CuGeO$_{3}$ (copper metagermanate) (C2/m), isolated sheet, 2-layer stack by r²SCAN+D3(BJ) (remark: not the ground state) → ionization energy 6.90 eV
Mg3Pd2Ag3 (P-62m), neutral H interstitial, 24-atom cell, from the pure elements by r²SCAN+rVV10 → energy of formation 0.16 eV
Nb$_{5}$Fe$_{4}$Si$_{4}$ (I4/m), neutral vacancy on the Si sublattice, 26-atom host supercell by HISS → average DOS within approximately ±0.4 eV of the Fermi level 0.328 states/eV per atom, spin polarization near the Fermi level -0.62 %, M$_{tot}$ per cell 21.79 μ_B, maximum local spin moment 3.094 μ_B
Rb$_{2}$CoF$_{6}$ (Fm-3m) by PBEsol+SOC → average DOS within approximately ±0.4 eV of the Fermi level 0.478 states/eV per atom, maximum local spin moment 0.808 μ_B, maximum absolute local orbital moment 0.226 μ_B
Sc2InAlN4 (P4mm) by PBEsol (remark: without LO-TO splitting) → highest-frequency Γ mode without LO–TO splitting 734 cm^-1
Th2Zn17-type Y$_{2}$Fe$_{17}$N$_{3}$, neutral vacancy on the Fe sublattice (site 2 of 4), 44-atom host supercell by PBEsol → average DOS within approximately ±0.4 eV of the Fermi level 0.993 states/eV per atom, spin polarization near the Fermi level -6.47 %, M$_{tot}$ per cell 67.99 μ_B, maximum local spin moment 2.531 μ_B
(100) BaMnN$_{3}$ surface (Cmcm), t$_{film}$ = 8.3 Å by PBEsol → specific surface energy 1.05 J m⁻²
SrCa$_{2}$Cu$_{2}$ (P4/mbm), Hf-on-Sr substitution, 1/6 substitution by PBEsol → substitution energy 0.80 eV